{"compound": "GaAs(110) (clean surface)", "system": "etch step *Ga + *AsH2 + HF(g) → *Ga-F + AsH3(g) (HF turning AsH2 into AsH3; once the site has reacted with 2 HF), 1.35 nm² surface cell", "method": "r2SCAN+rVV10", "remark": "its k-points omit Γ, so the gap may be too wide", "highest occupied level of the slab relative to the vacuum level before reaction [eV]": -5.90, "slab conduction band minimum (CBM) including surface states, relative to vacuum, before reaction [eV]": -4.17, "E_HOMO − E_vac of the slab (after the step, any gaseous product desorbed) [eV]": -6.00}
{"compound": "interstitial hydrogen in amorphous indium gallium magnesium oxide (In:Ga:Mg = 1:1:1)", "system": "independent structural model 1 with 154 atoms", "method": "DD-PBE0 + transition-state theory with r2SCAN prefactors", "remark": "a learned potential made the glass; the activation energy is too high, to judge by measurements on In-Ga-Zn oxides; corrected for the glass's own relaxation", "activation energy for defect diffusion (charge +1, 100–400 °C) [eV]": 1.43, "lg(D0 / cm² s⁻¹), charge state +1, Arrhenius fit over 100–400 °C": -0.4}
{"compound": "transition state of the gas-phase ligand exchange Ir(acac)(CO)2 + AlH(CH3)2 → IrH(CO)2 + Al(acac)(CH3)2", "system": "singlet path, step 2 of 2; acac: acetylacetonate", "method": "ωB97X-D3(BJ)", "separation of the aluminum and oxygen atoms between which the reaction forms a bond [Å]": 1.87, "bond order (Mayer) of the Al–O bond formed on going from reactants to products": 0.83}
{"compound": "gaseous Ni(PF3)3", "system": "name: tris(trifluorophosphine)nickel", "method": "binary-encounter-Bethe (BEB) theory on Hartree-Fock orbitals with an ωB97M-V threshold", "remark": "not checked against measurements; its ionization threshold is unsure", "electron-impact ionization rate constant (Maxwellian EEDF, Te = 2 eV) [m³/s]": 1.6e-16, "electron-impact ionization rate constant (Maxwellian EEDF, Te = 3 eV) [m³/s]": 1.3e-15, "electron-impact ionization rate constant (Maxwellian EEDF, Te = 5 eV) [m³/s]": 9.7e-15}
{"compound": "β-Ga2O3", "space_group": "C2/m", "system": "Os on Ga's site, charge +1, spin 1, on the Ga site with 6 O at a mean 2.00 Å, about Cs symmetry, nucleus: Ga with 4 O at 1.82 to 1.90 Å, 3.36 Å from the atom with the most spin", "method": "HSE06", "remark": "the isotropic part lacks core polarization", "⁶⁹Ga principal hyperfine coupling constant (smallest in magnitude) [MHz]": 21.2, "gallium-69 hyperfine parameter along the principal axis of second-strongest coupling [MHz]": 21.3, "largest-magnitude principal value of the ⁶⁹Ga hyperfine tensor [MHz]": 26.7}
{"compound": "B-site zinc with a neighboring hydrogen adatom in a substrate-free single layer of h-BN", "method": "rev-vdW-DF2", "remark": "depends on the cell's size; a lower bound, as the guest's own compounds aren't counted; not checked against measurements", "neutral formation energy E_form (B-rich, hcp Zn reference for Zn, gas-phase H2 reference for H) [eV]": 4.96, "neutral formation energy E_form (N-rich, hcp Zn reference for Zn, gas-phase H2 reference for H) [eV]": 2.41}
{"compound": "rock salt-type AlN:Sr,Ti (8.33% Sr, 8.33% Ti, relative to all cations)", "system": "stress-free, Al40Sr4Ti4N48 SQS supercell, one configuration", "method": "PBEsol", "remark": "not checked against measurements", "a-axis lattice constant [Å]": 4.191}
{"compound": "Mo (molybdenum)", "space_group": "Im-3m, No. 229", "system": "Ta randomly substituted for Mo, c = 12.0/100 per lattice site, no phonons, direction-averaged", "method": "LDA + Kubo-Greenwood on PBEsol geometries", "remark": "the extrapolation to zero broadening is over 20% unsure; spin-orbit coupling, which is left out, would probably raise it", "residual resistivity ρ0 [μΩ·cm]": 4.0, "ratio of residual resistivity ρ0 to defect content [μΩ cm per % of sites]": 0.33}